freestanding Ga2O3 membrane with (-201) faces and 6 cation layers, taken from the β polymorph (C2/m), indexed on a 12.2 × 3.0 × 5.8 Å cell, 2×1 supercell, 1 O per face each replaced by 2 Cl, per 45 Å² cell by r2SCAN+rVV10 (remark: not checked against measurements) -> in-plane surface stress τ in the direction of the 6.08 Å cell vector (positive in tension) -3.00 N/m, surface stress in the in-plane direction orthogonal to the 6.08 Å edge of the surface cell (positive values tensile) -1.93 N/m, unsigned shear surface stress along the cell's 6.08 Å side 0.09 N/m